Simulation summary

Compound & System & Functional & Remark & Result \\
\hline
In-Ga-Zn oxide (amorphous, 2:2:1 metal atomic ratio) & O atom (bonded to 1 In and 2 Ga at 1.81 to 2.23 Å), sample 8, generated by quenching, no defect introduced & r2SCAN with semicore states & such values missed their lab check; a learned potential made the glass & ¹⁷O quadrupole coupling C_Q (eQV_zz/h) -4.97 MHz \\
acac ligand loss from Al(acac)I* to form AlI* + acac* on the Al/Co-terminated (110) surface of CoAl & acac: acetylacetonate & r2SCAN+rVV10//rev-vdW-DF2 & this method puts whole depositions too far uphill; a pose with a barely broken bond is lower; the slab's lower magnetic state isn't used & ΔE of reaction with adsorbates at infinite separation 0.49 eV \\
the reaction MoO2Cl2* + SiI3* → MoO2Cl* + SiClI3* on Si-terminated tetragonal MoSi2(112) & - & harmonic transition-state theory on RPBE//rev-vdW-DF2 & the surface itself rearranges; an adsorbate has partly split; close to its periodic image, so may depend on the cell's size; only an estimate, as no saddle converged & log10(k$_{rev}$/s⁻¹) at 300 °C, per site at unit coverages -8.5 \\
the first intermediate in the aqueous cleavage of the Si-O bond of SiF3-OSi(OH)F2 (a cluster model of SiO2) by OH⁻ & 3 further explicit waters, etchant at 1 mol/L, associative path; at this point: adduct & ωB97M-V/SMD//B3LYP-D4 & - & Si(central)–O(leaving) Wiberg index 0.70; q$_{IAO}$(central Si) 2.05 e; leaving O atom charge (IAO) -1.03 e \\
α-cristobalite SiO2(101) with 4.9 single silanols per nm² & N atom (in C9H27N3Sn; bonded to H, 2 C and Sn; donating an H bond to O) of reacted Sn(iPr)(NMe2)3 (turned into C9H27N3Sn (with H2 from the slab, on O)), coverage 0.61 per nm² & r2SCAN ΔSCF on r2SCAN+rVV10 geometries & its lab check passed, but had no case like this; other products may be lower & N 1s core-electron binding energy (CEBE) from the adsorbate-free substrate's vacuum level on a scale anchored to one measured line 405.72 eV \\
antiperovskite Y$_3$AlC & r2SCAN lattice parameters and atomic positions & GGA-PBEsol & its Fermi surface is small, so slight doping could change this greatly & ρλ at constant λ 211 ×10⁻¹⁶ Ω m² \\
aqueous equilibrium [GaCl4]⁻ + Cl⁻ ⇌ [GaCl5]²⁻ & - & ωB97M-V/SMD//B3LYP-D4 with no outer waters & this method missed its lab check; the method's mean absolute error on like measurements is 8.1 log units & decadic logarithm of the complexation constant at 25 °C -7.3; standard reaction free energy ΔG° at 25 °C 41.6 kJ/mol \\
Al(C$_2$H$_5$)$_3$ adsorbed on (110)-oriented, Al/Ni-terminated NiAl after prior adsorption of 4.3 CO per nm² & surface cell area 0.94 nm² & rev-vdW-DF2 & it may split as it lands & minimum adsorbate–surface Al–Ni distance 2.51 Å; shortest aluminum-aluminum bond from adsorbate to surface 2.93 Å; minimum adsorbate–surface C–Ni distance 2.12 Å; r$_{max}$(Al–C), adsorbate-internal bonds 2.35 Å; maximum C-C bond length within the adsorbate 1.54 Å; Al-H bond length of the adsorbed species 1.98 Å \\